WMo4Si3 in I4/mcm by PET-OMat-S (machine-learned potential) -> formation enthalpy -0.4 eV atom⁻¹
As9Se2S4 in P-1 by r2SCAN+D3(BJ) -> formation enthalpy 0.0 eV atom⁻¹
Y5AuCu4 in P4/mmm by r²SCAN -> formation enthalpy -0.4 eV atom⁻¹
CdNaRbO2 in C2/c by AM05 -> formation enthalpy -1.2 eV atom⁻¹
MoVTaC2 in R3m by HSE06 (remark: doubtful: it includes the strain energy of another functional's geometry) -> formation enthalpy -0.5 eV atom⁻¹
Ca2SCl2 in R-3m by MACE-MPA-0+D3(BJ) (machine-learned potential) -> formation enthalpy -2.5 eV atom⁻¹
Sn2CuNiPd4 in Pmmm by HSE06 -> formation enthalpy -0.5 eV atom⁻¹
Zn3Sr in Pmmn by r2SCAN+SOC -> formation enthalpy -0.2 eV atom⁻¹
La2CaP in R-3m by HSE06 (remark: doubtful: it includes the strain energy of another functional's geometry) -> formation enthalpy -0.9 eV atom⁻¹
Al2CdZnAg4Te8 in C2 by r²SCAN -> formation enthalpy -0.3 eV atom⁻¹
413 MAX phase AlTi4N3 by HSE06 -> formation enthalpy -1.6 eV atom⁻¹
Ge3Sn2Pb3 in Fmm2 by OFR2 (remark: doubtful: it includes the strain energy of another functional's geometry) -> formation enthalpy 0.2 eV atom⁻¹
Zn6RuCa2 in P-3m1 by r²SCAN -> formation enthalpy -0.2 eV atom⁻¹
Cu4AuHgSb2S8 in Amm2 by TM (remark: doubtful: it includes the strain energy of another functional's geometry) -> formation enthalpy -0.1 eV atom⁻¹
KInCl3 in R3 by HSE06 -> formation enthalpy -1.5 eV atom⁻¹
Al2Mo2V3Nb in C2 by r²SCAN -> formation enthalpy -0.2 eV atom⁻¹
SnZnBa2 in P2_1/m by PBEsol -> formation enthalpy -0.5 eV atom⁻¹
MoSeTe in P63mc by r2SCAN+rVV10 -> formation enthalpy -0.5 eV atom⁻¹
Pt2Cu in Pnma by PBEsol -> formation enthalpy -0.1 eV atom⁻¹
InPd12Sc3 in P4/mmm by r²SCAN -> formation enthalpy -0.8 eV atom⁻¹
Pt6Ir4AlCo in Amm2 by PBEsol (remark: not the ground state) -> formation enthalpy -0.1 eV atom⁻¹
InGaSeTe in P63mc, sheet, 1 layer by r2SCAN+D3(BJ) -> formation enthalpy -0.5 eV atom⁻¹
IrRu8 in I4/mmm by r²SCAN -> formation enthalpy 0.1 eV atom⁻¹
HgZnSeTe in P3m1 by SevenNet-0 (machine-learned potential) -> formation enthalpy -0.4 eV atom⁻¹
In2Mg6N in Fm-3m by LDA (remark: doubtful: it includes the strain energy of another functional's geometry) -> formation enthalpy -0.3 eV atom⁻¹
Zr4S7Se in Cm by rVV10 -> formation enthalpy -1.7 eV atom⁻¹
TaZrSe2Te2 in P-3m1 by r2SCAN+D3(BJ) -> formation enthalpy -1.0 eV atom⁻¹
Ni5PdFe3Mn in Pmm2 by PBEsol -> formation enthalpy 0.0 eV atom⁻¹
InAu4Sb3 in Cm by r²SCAN (remark: doubtful: it includes the strain energy of another functional's geometry) -> formation enthalpy -0.1 eV atom⁻¹
Zr2N2S in P-3m1 by PBEsol -> formation enthalpy -1.9 eV atom⁻¹
MgAgBi in P4/nmm by LDA (remark: doubtful: it includes the strain energy of another functional's geometry) -> formation enthalpy -0.1 eV atom⁻¹
NbTaCdO6 in Cm by MS-PBEl -> formation enthalpy -2.4 eV atom⁻¹